DFT results

At the r2SCAN with a full core hole level, an O atom (neighbours Ga at 1.85 Å (which has 4 O), Zn at 1.90 Å (4 O), In at 2.26 Å (6 O), In at 2.32 Å (6 O)) in amorphous InGaZnO4 (defect-free, quenched sample 8, 1 eV broadening, energy scale calibrated to ZnO's measured peak) (remark: not checked against measurements; a learned potential made the glass) shows an O K-edge σ_abs at peak 1 of 4 of 1.05 Mb, an absolute height of the 2nd of 4 peaks in the oxygen K-edge absorption spectrum of 1.07 Mb, an O K-edge XAS peak height (absolute cross section, 3rd of 4 peaks) of 0.65 Mb and an oxygen K-edge X-ray absorption cross section at peak 4 of 4 of 0.38 Mb.